[PET-OMat-S (machine-learned potential)] HfTa3V4 in P4/mmm: bulk modulus = 154 GPa
[PBEsol] Sr2ZrO2Se2 in I4/mmm: bulk modulus = 79 GPa
[r2SCAN] Pt2CoAl3 in P4/mmm: bulk modulus = 206 GPa
[r2SCAN] BaEuAg2Cu2Ge4 in C222: bulk modulus = 74 GPa
[PBEsol] InAlPAs in P3m1, on the lattice of InAlPSb: bulk modulus = 39 GPa
[PBEsol] In2GaAlAs4 in P3m1, on the lattice of In2GaAlP4: bulk modulus = 100 GPa
[r2SCAN] TiMo3 in Fm-3m: bulk modulus = 231 GPa
[PBEsol] HfTaGe in I4/mmm: bulk modulus = 169 GPa
[r2SCAN] VIn4 in Im-3m: bulk modulus = 62 GPa
[SevenNet-0 (machine-learned potential)] Sr2CuPAs in Cmc21: bulk modulus = 41 GPa
[MACE-MPA-0 (machine-learned potential)] GdAgS2 in R-3m: bulk modulus = 61 GPa
[MACE-MPA-0 (machine-learned potential)] Ga4BN4Sb in R3m: bulk modulus = 77 GPa
[SevenNet-0 (machine-learned potential)] cesium nickel fluoride in Pm-3m: bulk modulus = 76 GPa
[r2SCAN] LuNbN2 in P63/mmc: bulk modulus = 260 GPa
[MACE-MPA-0 (machine-learned potential)] Sr2SnSb2 in Cmc21: bulk modulus = 30 GPa
[r2SCAN] ordered Ge0.5Sn0.25Si0.25O2 in Pmmm: bulk modulus = 253 GPa